Task: estimate the revPBE result for La₂Al₂I in No. 194.
Answer: density of states N(E) averaged over approximately E_F ± 0.2 eV 0.402 states/eV per atom

Q: What does PBEsol give for Ta2NbN3 in Amm2?
A: The density of states N(E) averaged over approximately E_F ± 0.2 eV is 0.055 states/eV per atom, the G_VRH is 247.9 GPa, the Young's modulus E in the Hill approximation is 603.5 GPa, the polycrystalline Poisson's ratio ν (Hill average) is 0.217, the v_L (polycrystal) is 7.292 km s⁻¹ and the S-wave velocity of the polycrystalline material is 4.382 km s⁻¹.

Q: What does PBE give for ScNbPS₂ in No. 160?
A: The density of states N(E) averaged over approximately E_F ± 0.2 eV is 0.452 states/eV per atom.

Task: estimate the PBEsol result for ordered Hf₀.₂₅Ti₀.₇₅ in No. 44.
Answer: density of states N(E) averaged over approximately E_F ± 0.2 eV 1.060 states/eV per atom and Fermi-surface average of v_F 2.623 10⁵ m/s

Task: estimate the PBEsol result for a (100)-oriented surface of indium bismuthide in No. 129 (7.3 Å thick film) (remark: doubtful).
Answer: density of states N(E) averaged over approximately E_F ± 0.2 eV 0.489 states/eV per atom

Q: What does LDA give for a (112̄0)-oriented surface of CSi₃ in No. 160 (4.9 Å thick film)?
A: The density of states N(E) averaged over approximately E_F ± 0.2 eV is 0.354 states/eV per atom.

Q: What does PBE+D3(BJ) give for silicon carbide in No. 194?
A: The density of states N(E) averaged over approximately E_F ± 0.2 eV is 0.123 states/eV per atom.

Task: estimate the r2SCAN result for the (11-20) surface of SrAlGe in P-6m2 (8.6 Å film).
Answer: density of states N(E) averaged over approximately E_F ± 0.2 eV 0.446 states/eV per atom

Task: estimate the LDA result for an ultrathin sheet of titanium disulfide in No. 164 (5 monolayers).
Answer: density of states N(E) averaged over approximately E_F ± 0.2 eV 0.209 states/eV per atom

Task: estimate the PBE result for WMo2 in Fmmm.
Answer: density of states N(E) averaged over approximately E_F ± 0.2 eV 0.574 states/eV per atom

Q: What does r2SCAN+SOC give for the (010) surface of MoAg in P21/m (6.1 Å film)?
A: The density of states N(E) averaged over approximately E_F ± 0.2 eV is 0.788 states/eV per atom.

Q: What does PBEsol give for a (112̄0)-oriented surface of Ni₂AuIn₂ in No. 156 (4.3 Å thick film)?
A: The density of states N(E) averaged over approximately E_F ± 0.2 eV is 0.670 states/eV per atom.